Calculated properties

amorphous-phase Nb2O5, reaction Nb-O + CH3OH → Nb-OCH3 + H-O of one molecule with one Nb-O bond, one typical bond, r = 2.15 Å, θ(Nb–O–Nb) = 118°/131° to it, nearest neighbors of attacked Nb: 6 O, of leaving O: 3 Nb by PBE0-D3(BJ) on r2SCAN+rVV10 geometries (remark: the same calculation in r2SCAN+rVV10 missed its lab check on reaction energies; a learned potential made the glass; other bonds change too; the search is unsure in glasses with a metal; the attacked bond doesn't fully break) => reaction energy relative to the gas-phase molecule and the pristine glass (negative = exothermic) 0.85 eV
decomposition of surface-bound CH3C(O)2CHC(CH3)O to surface-bound CH3C(O)2CHC(CH2)O and hydrogen adatom on Rh(100) by rev-vdW-DF2 (remark: not checked against measurements) => reaction energy E_rxn, non-interacting separate adsorbates -0.55 eV
*CH3CH2OH → *CH3CH2O + *H on CH2CHCHCH2*-precovered Mo(110), 1.8 CH2CHCHCH2* nm⁻², lateral cell area: 1.12 nm² by RPBE//rev-vdW-DF2 (remark: not checked against measurements; the layer has a lower arrangement that the search missed) => reaction energy E_rxn, non-interacting separate adsorbates -1.42 eV
COOH(a) → CO(a) + OH(a) at the Al-terminated NiAl(100) surface by r2SCAN+rVV10//rev-vdW-DF2 (remark: not checked against measurements) => reaction energy E_rxn, non-interacting separate adsorbates -1.48 eV
decomposition of surface-bound PCH3 to surface-bound CH3 and phosphorus adatom on Cu(111) by r2SCAN+rVV10//rev-vdW-DF2 (remark: not checked against measurements) => reaction energy E_rxn, non-interacting separate adsorbates 0.55 eV
the reaction SiH2I* → SiH2* + I* on Co/Si-terminated CoSi2(110) by optB88-vdW//rev-vdW-DF2 (remark: not checked against measurements) => reaction energy E_rxn, non-interacting separate adsorbates -0.16 eV
the reaction Zr(CH3O)(MeCp)2(CH3)* → Zr(cyclo[C(CH2)CHCHCHCH])(CH3O)(MeCp)(CH3)* + H* on Si-terminated ZrSi2(021) (axes c < a < b) by r2SCAN+rVV10//rev-vdW-DF2 (remark: this method puts whole depositions too far uphill) => reaction energy E_rxn, non-interacting separate adsorbates -0.04 eV
reaction HfCp2Cl2* → Hf(cyclo[CCHCHCHCH])CpCl2* + H* on Hf/N-terminated HfN(100) by r2SCAN+rVV10//rev-vdW-DF2 (remark: this method puts whole depositions too far uphill) => reaction energy E_rxn, non-interacting separate adsorbates -2.08 eV
Ta(110) with 0.8 F/nm² on the terrace, etch step *TaF4 + *F → TaF5(g) (the Ta is an adatom, and takes F from the terrace), A = 1.23 nm² per surface cell by rev-vdW-DF2//r2SCAN+rVV10 (remark: not checked against measurements; other bonds change too) => energy change of reaction through to fully separated products 2.85 eV, surface reaction energy before product desorption 0.34 eV, desorption energy of the volatile product 2.52 eV, energy cost of releasing the gaseous product from its lowest adsorbed form found 1.68 eV
the reaction Al(C2H5)3* → Al(C2H5)2* + C2H5* on Al/Ru-terminated RuAl(110) by rev-vdW-DF2 (remark: this method puts whole depositions too far uphill) => reaction energy E_rxn, non-interacting separate adsorbates -0.31 eV
*N2O → *NO + *N on CO*-precovered Ir(111), 7.8 CO* nm⁻², lateral cell area: 1.03 nm² by optB88-vdW//rev-vdW-DF2 (remark: not checked against measurements; the layer rearranges into a higher form than its reference, and a lower one may exist) => reaction energy E_rxn, non-interacting separate adsorbates -0.83 eV
the reaction H2O* → OH* + H* on Ru(10-15) precovered with 2.4 Me-amd per nm², 1.69 nm² cell, Me-amd: N,N'-dimethylacetamidinate by r2SCAN+rVV10//rev-vdW-DF2 (remark: not checked against measurements) => reaction energy E_rxn, non-interacting separate adsorbates -0.78 eV